Computed values

## a-HfO2 (6.7 OH/nm²), dichlorobis(cyclopentadienyl)hafnium adsorbed on a full inhibitor layer of (dimethylamino)trimethylsilane (bound by SiMe3(NMe2) + H* → SiC3H9* + C2H7N; 2.5 per nm²), less one molecule per cell,, 1.19 nm² of surface per supercell
transition-state theory on HSE06-D3(BJ)//r2SCAN+rVV10 results
remark: not checked against measurements; one patch of a glass that a learned potential made; with estimated vibrations
Arrhenius E_des for intact molecular desorption at 250 °C: 1.22 eV
log10 of the molecular desorption rate constant in s⁻¹ at 150 °C: 3.1
log10 of the molecular desorption rate constant in s⁻¹ at 250 °C: 5.9
log10 of the molecular desorption rate constant in s⁻¹ at 350 °C: 7.8

## In4IrBa in Pmma, r2SCAN-optimized geometry with lattice parameters b < c < a
r2SCAN + spin-orbit coupling + Boltzmann transport with a constant mean free path results
remark: the same calculation in r2SCAN missed its lab check
weak-field ordinary Hall coefficient at 295 K with the magnetic field along the a axis: 8.33 ×10⁻¹⁰ m³/C
ordinary Hall coefficient for B ∥ b and ωcτ ≪ 1 at 295 K (RH < 0 for electrons): 17.9 ×10⁻¹⁰ m³/C
ordinary Hall resistivity per unit field ρH/B at 295 K for weak B along c (negative for electron-like conduction): 8.22 ×10⁻¹⁰ m³/C
orientationally averaged weak-field ordinary Hall coefficient at 295 K: 11.5 ×10⁻¹⁰ m³/C